With LDA, we obtain for GePb$_3$C$_3$Sn in Cm a mean atomic volume of 19 Å³ per atom.